{"compound": "low-density non-crystalline InGaZnO4 (mass density 4.75 g/cm³)", "system": "O atom (bonded to 3 In and 1 Ga at 1.95 to 2.62 Å), defect-free, quenched sample 5", "method": "r2SCAN with semicore states", "remark": "such values missed their lab check; a learned potential made the glass", "¹⁷O quadrupolar coupling constant C_Q [MHz]": -3.67}